{"compound": "Mg2FeCoGe2", "space_group": "Ibam", "method": "r²SCAN + spin-orbit coupling", "spin magnetisation [T]": 0.12}
{"compound": "GaPSe4", "space_group": "P2_1/c, no. 14", "method": "r²SCAN+rVV10", "gap slope with pressure [meV/GPa]": -219, "calculated gap slope with log volume [eV]": 3.46, "calculated least direct gap slope with log volume [eV]": 4.11, "hydrostatic bulk modulus [GPa]": 15.8}